{"compound": "SiO2 with an amorphous structure", "system": "one NH3 molecule, at one cell's bottleneck, in a ring of 9 Si and 9 O atoms, centred 1.99 Å from the nearest atom of the undisturbed glass, closest contact H to O 2.14 Å", "method": "transition-state theory on r²SCAN+rVV10", "remark": "not checked against measurements; a learned potential made the glass; may hold only below about 10^3 Pa; a lower path may be missing; uncertain by an order of magnitude or more; a real film may be far more permeable", "log10 of that cell's dilute-gas permeability in mol/(m s Pa) at 25 °C": -19.9}